{"compound": "c-BN", "system": "vanadium dopant on a B site, charge -1, spin 3/2, about C3v symmetry, nucleus: B with 4 N at 1.50 to 1.59 Å, 2.57 Å from the atom with the most spin, mean of 3 alike", "method": "HSE06 hybrid DFT", "remark": "the sign means little, as η is near 1", "¹¹B quadrupolar coupling constant C_Q [MHz]": 0.49, "asymmetry parameter η": 0.92}